Calculated properties

Calculations on Rh5NiAl4 in P4/mmm with PBEsol+DMFT yield a largest screened d-shell local moment in the paramagnetic phase of 0.694 μ_B, a largest unscreened (instantaneous) d-shell local moment of 1.159 μ_B and an effective mass enhancement of 1.970.